DFT results

| compound | space group | case | method | result |
|---|---|---|---|---|
| alpha-gallium oxide | - | Al at the Ga position (Al_Ga) | r2SCAN with HSE06 band edges | unpaired-spin count for q = +1 1; unpaired-spin count for q = 0 0.00 |
| beta-silver metavanadate | Cm, no. 8 | vanadium self-interstitial | r2SCAN with HSE06 band edges | unpaired-spin count for q = +5 0.00; unpaired-spin count for q = +4 1; unpaired-spin count for q = +3 2; unpaired-spin count for q = +2 3; unpaired-spin count for q = +1 4 |